Computed values

When tetragonal ZnAgMn (space group P4/nmm, No. 129) is calculated with r²SCAN, the unit-cell parameter a is 2.806 Å and the c is 10.44 Å.
We ran DFT-LDA on Ba2Pd6SnP (space group R-3m) (remark: doubtful: the average over energy may be far from the value at the Fermi level itself, and can even change the other way) and found that its density of states within about 0.4 eV of the Fermi energy is 0.392 states/eV per atom.